Calculated properties

crystal	space group	system	method	remark	result	measured
SrTlSn	P63mc	-	r²SCAN	-	net moment 0.00 μB/atom	-
Tl2NaKCl6	No. 146	-	r2SCAN+rVV10	without LO-TO splitting	top optical phonon 275 cm-1	-
CuPN2	No. 122	-	r2SCAN+rVV10	-	change of the mean refractive index with pressure -0.17 10⁻³ per GPa; largest stress-optic coefficient 4.9 per TPa; largest acousto-optic figure of merit for longitudinal sound 1.00 10⁻¹⁵ s³/kg; largest Brillouin figure n⁷p²/ρv 51.3 10⁻⁹ m² s/kg	-
AuHgAgI4	No. 82	-	r2SCAN+rVV10	-	energy of formation -0.17 eV/atom	-
Bi4Pd4K3	No. 6	-	r2SCAN+rVV10	-	volume 29.3 Å³/atom	-
NaPF6	No. 148	-	r²SCAN	without LO-TO splitting	top optical phonon 815 cm-1	-
Ni3Si7P10	No. 8	-	GGA-PBEsol	-	mean linear thermal expansion at 300 K in the full quasi-harmonic approximation by PBEsol 3.6 10⁻⁶/K; share of the other modes' expansion at 300 K that stiffening modes cancel, by PBEsol 32 %	-
Bi2LiSbO6	No. 14	-	r²SCAN	-	volume 12.8 Å³/atom	-
TcW	No. 221	-	r²SCAN	-	density 15.51 g/cm³; energy above competing phases 52 meV/atom; cohesive energy 7.07 eV/atom; states at Fermi level 0.93 per eV per atom	-
CdPdMg2	No. 225	-	r2SCAN, from the optical spectrum	-	plasma energy of the free electrons 8.05 eV	-
Na2TaNbO6	R3	gap: G0W0	the Bethe-Salpeter equation (on r2SCAN's bands)	-	binding energy of the lowest singlet exciton by the Bethe-Salpeter equation 1.609 eV; height of the first bright exciton above the lowest singlet 128 meV; separation of the lowest singlet from the first that isn't dark 0.000 meV; total oscillator strength of the first bright exciton 0.68 per nm³; best-polarised oscillator strength of the first bright exciton 1.0 per nm³; height of the lowest singlet exciton above the lowest triplet 233.5 meV	-
Zn(OH)2	P21	-	rev-vdW-DF2	-	energy of formation -1.20 eV/atom	Zn(OH)2 (P212121): formation enthalpy = -641.9 kJ/mol (single crystal, 298 K)
ScMg2SbO6	No. 146	-	HSE	-	volume 10.9 Å³/atom	-
Ta2CS	No. 194	-	r²SCAN	-	volume 13.7 Å³/atom	-
HgTl3	R-3m	-	r2SCAN+rVV10	-	net moment 0.00 μB/atom	-
InScRb2O4	No. 82	-	HSE	-	calculated least direct gap 4.50 eV	-